Calculated properties

The reaction Al-O + H2 → Al-H + H-O of one molecule with one Al-O bond in amorphous LaAlO3 network (at one 1.76 Å bond picked for a low transition state, with the attacked Al bonded to 4 O, and the leaving O to 1 Al and 3 La at angles of 84°, 123° and 131° to the bond, in the product) was studied in r²SCAN+rVV10 (remark: a learned potential made the glass; other bonds change too; the attacked bond doesn't fully break), where its Bader charge of the attacked Al equals 2.48 e, its Bader charge of the leaving O equals -1.49 e, its Bader charge of the molecule's attacking H equals -0.71 e and its Bader charge of the transferred H equals 0.63 e.